Calculated properties

Q: What does DFT-PBEsol give for interstitial Mn in 3C-SiC (F-43m) (charge +1)?
A: The radial distance R of the 4 nearest Si atoms from Mn is 2.08 angstrom, the Mn–Si bond-stretching stiffness for each of the 4 Si atoms closest to Mn is 15.6 eV/Å², the radial distance R of the 6 nearest C atoms from Mn is 2.17 angstrom and the Mn–C bond-stretching stiffness for each of the 6 C atoms closest to Mn is 5.4 eV/Å².